DFT results

bare (110) face of tungsten, reaction HfCp2Me2 → Hf(C5H5)2Me* + Me* (HfCp2Me2 = bis(cyclopentadienyl)dimethylhafnium) at a full inhibitor layer of bis(dimethylamino)dimethylsilane (bound by SiMe2(NMe2)2 → SiC4H12N* + C2H6N*; 1.3 per nm²), less one molecule per cell,, 1.48 nm² periodic slab model
functional: optB88-vdW//r²SCAN+rVV10
remark: not checked against measurements
reaction energy (from the separated reactants to the adsorbed products): -0.88 eV

YNiC2 (space group #38), r²SCAN geometry, a < b < c setting
functional: PBEsol
remark: the lattice has imaginary phonons at 295 K in one or more functionals
product ρλ of resistivity and mean free path (constant mean free path, along a): 10.4 ×10⁻¹⁶ Ω m²
product ρλ of resistivity and mean free path (constant mean free path, along b): 34.0 ×10⁻¹⁶ Ω m²
product ρλ of resistivity and mean free path (constant mean free path, along c): 50.6 ×10⁻¹⁶ Ω m²
product ρλ of resistivity and mean free path (constant mean free path, from the conductivity's mean over directions): 20.7 ×10⁻¹⁶ Ω m²

interstitial O at the (101) twin boundary in C54 TiSi2, 1.24 solute atoms per nm², with a the shortest axis and c the longest
functional: PBEsol + Landauer transport
remark: the same calculation in r2SCAN missed its lab check on pure metals' clean boundaries; may not be converged
specific resistance added to the clean boundary's: 0.133 fΩ m²
specific resistance: 1.10 fΩ m²
mean electron reflection probability: 41.5 %
Landauer conductance per area: 0.3762 ×10¹⁵ S/m²

[Ni(CN)(H2O)5]⁺(aq), octahedral, triplet, ligand bound by 1 C; ligand, in any protonation state: cyanide
functional: B3LYP-D4/C-PCM with no outer waters
O-H bond length of the most positive H: 0.971 Å
zero-point energy: 342.7 kJ/mol
coordination number of Ni: 6

monoclinic HfO2 (space group P21/c), K on Hf's site
functional: DD-RSH-CAM
remark: a further charge may be stable
highest stable charge: 1 e
lowest stable charge: -3 e

amorphous InGaZnO4, O atom (bonded to 1 In and 2 Ga at 1.85 to 2.09 Å), defect-free, quenched sample 7
functional: r²SCAN with semicore states
remark: such values missed their lab check; a learned potential made the glass
quadrupole coupling C_Q of ¹⁷O: 7.10 MHz

gaseous Hf(OH)2⁻, doublet, anion of: dihydroxohafnium
functional: ωB97X-D3(BJ)
Hirshfeld charge on the Hf atom: -0.33 e
Hirshfeld charge on each hydroxo ligand: -0.34 e
Hirshfeld spin population on the Hf atom: 0.99
Hirshfeld spin population on each hydroxo ligand: 0.00

Al(CH3)3_ads → Al(CH3)2_ads + CH3_ads on the Ru(0001) slab (areal density of preadsorbed CH3 = 5.9 nm⁻²), periodic surface cell of 1.02 square nanometres
functional: rev-vdW-DF2
remark: this method missed its lab check on clean surfaces' barriers; the layer rearranges into a higher form than its reference, and a lower one may exist
activation barrier from the adsorbed reactant: 0.32 eV
energy of the transition state relative to the gas-phase reactant: -0.82 eV

isolated slab of 6 cation layers cut parallel to the (001) plane of β-Ga2O3 (space group C2/m), hkl for a 12.2 × 3.0 × 5.8 Å cell, 2×1 in-plane cell, +5 H2O per face per 37 Å²
functional: PBEsol on r²SCAN+rVV10 geometries
remark: not checked against measurements
energy relative to the bulk β (C2/m) phase and free H2O at 0 K: -236.5 meV per cation

one N atom replacing one O atom in amorphous In-Ga oxide (In:Ga atomic ratio 2:1), at an O position whose bonds to In were 2.08, 2.14, 2.15 and 2.40 Å long before the defect was created
functional: DD-PBE0
remark: a learned potential made the glass; not checked against measurements, and a related check on crystals missed; one site in one model
reaction energy of filling the O vacancy (negative if favourable) (from ½N2, charge 0 when empty and -1 when filled, Fermi level at the conduction band minimum): 0.51 eV
reaction energy of filling the O vacancy (negative if favourable) (from ½N2, charge +2 when empty and -1 when filled, Fermi level at the conduction band minimum): 0.19 eV

non-crystalline In-Zn oxide of metal composition In:Zn = 1:2, O atom (bonded to 1 In and 3 Zn; 3.23 Å from the defect) at interstitial H (charge -1; as a hydroxyl; nearest metals Zn at 2.3 Å, Zn at 2.6 Å, Zn at 2.6 Å, Zn at 2.6 Å and Zn at 2.7 Å)
functional: LAK on r²SCAN geometries
remark: such values missed their lab check; a learned potential made the glass; it may ionize in a larger cell; metals trap two of the electrons, and in HSE06 such forms are almost never as stable as charge +1
quadrupole coupling C_Q of ¹⁷O: -2.61 MHz

gaseous Re(O)H, name: hydridooxorhenium
functional: PBE0-D3(BJ)//ωB97X-D3(BJ)
remark: not checked against measurements
anion vertical detachment energy: 1.50 eV

AsH3 on the hydroxylated (001) facet of anatase-phase TiO2 carrying 4.7 terminal OH groups per nm², 0.78 intact molecules per nm²
functional: r²SCAN+rVV10
remark: not checked against measurements; the real surface's reconstruction is left out
adsorption energy (negative if bound): -0.34 eV

gaseous Ta(NtBu)F3, name: (tert-butylimido)trifluorotantalum
functional: binary-encounter-Bethe (BEB) theory on Hartree-Fock orbitals with an ωB97M-V threshold
remark: not checked against measurements; Hartree-Fock's electronic state may differ from DFT's
peak total electron-impact ionization cross section: 18.2 Å²
electron energy at the peak of the ionization cross section: 88 eV

bare TiN(100) surface, C atom (in C3H7Cl2Si; bonded to 2 H and 2 C) of reacted Si(nPr)Cl3 (split into C3H7Cl2Si (on Ti) and Cl (on Ti)), surface coverage 0.86 nm⁻²
functional: r²SCAN ΔSCF on r²SCAN+rVV10 geometries
remark: not checked against measurements; other products may be lower; the hole is probably overscreened in this small cell; a charge-transfer final state, so the main line may lie higher
core-level C 1s binding-energy shift (relative to C bonded to 2 H and 2 C in gaseous Si(nPr)Cl3, after adding the adsorbate-free surface's work function): -2.56 eV
final-state (screening) part of the C 1s shift (relative to C bonded to 2 H and 2 C in gaseous Si(nPr)Cl3, after adding the adsorbate-free surface's work function): -1.35 eV

the gas-phase dissociation B(OH)2 → B(OH) + OH
functional: ωB97M-V//ωB97X-D3(BJ)
remark: not checked against measurements
bond dissociation energy at 0 K: 4.07 eV